Computed values

La-doped wurtzite GaN with La on 16.7% of cation sites, (0001) film, +3% epitaxial strain, one Ga40La8N48 SQS supercell | DFT-LDA (remark: the same calculation in HSE06 missed its lab check) | calculated energy gap (counting any defect levels): 1.28 eV
gas-phase dissociative electron attachment e⁻ + ZrCl3(StBu) → ZrCl3⁻ + StBu | PBE0-D3(BJ)//ωB97X-D3(BJ) (remark: not checked against measurements; a ground state's spin is unsure) | thermodynamic threshold (T = 0 K): 2.33 eV
amorphous In-Ga mixed oxide with a molar In-to-Ga ratio of 1:2, O atom (of a hydroxyl; neighbours Ga at 1.87 Å (which has 5 O), In at 2.18 Å (6 O); H at 0.984 Å; 0.98 Å from the defect) at interstitial H (charge +1; as a hydroxyl; nearest metals Ga at 2.5 Å, Ga at 2.6 Å, In at 2.7 Å, Ga at 2.7 Å and In at 2.9 Å) | LAK ΔSCF on r2SCAN geometries (remark: a learned potential made the glass; includes a lasting rearrangement of the glass; without the cell's charged background, about 0.2 eV higher per unit of positive charge) | core-electron binding energy shift ΔCEBE of O 1s from the O mean in the defect-free film: 1.26 eV
Cu(111) (clean surface), surface Cu atom (bonded to 9 Cu, and to C of the adsorbate; 0.1 Å above the adsorbate-free surface's top heavy atom; one of 2 alike) beside intact adsorbed C2F4, adsorption density 1.14 nm⁻² | r2SCAN+rVV10 | smallest bonded Cu–Cu distance: 2.47 Å | Cu-Cu bond length (max): 2.66 Å | interatomic distance of the Cu-C bond (substrate to adsorbate): 1.98 Å